## Mo5W4Al in P4/mmm
SevenNet-l3i5 (machine-learned potential) results
elastic constant C44: 64.92 GPa
Poisson's ratio (Hill average): 0.381
longitudinal speed of sound in a polycrystal: 5.041 km/s
transverse speed of sound in a polycrystal: 2.212 km/s
elastic Debye temperature: 295.5 K